DFT results

* (HF)3(NF3) (space group #146): the Bethe-Salpeter equation for an X-ray absorption spectrum (on r2SCAN's bands) cross-section at the first peak of the N K edge by the Bethe-Salpeter equation 25.829 Mb